First-principles data

compound & system & method & remark & calculated HOMO–LUMO gap of the thin slab before the step, including surface states [eV] & energy of the highest occupied state of the initial slab, referenced to vacuum [eV] & position of the slab's lowest empty level prior to reaction, with the vacuum level set to zero [eV] & calculated HOMO–LUMO gap of the thin slab at the transition state, including surface states [eV] & calculated thin-slab band gap including surface states with the products adsorbed [eV] \\
\hline
chlorine-passivated Si(100)-2×1 surface with one chlorine atom on each dimer atom & etch step (*Si)2(*SiCl)CCl + HCl(g) → (*Si)2CHCl + *SiCl2 (HCl breaking the C-Si dimer bond; C in place of the reacting Si atom), lateral cell size: 1.18 nm² & HSE06-D3(BJ)//r2SCAN+rVV10 & its k-points omit Γ, so the gap may be too wide & 1.91 & -6.53 & -4.62 & 1.45 & 2.02 \\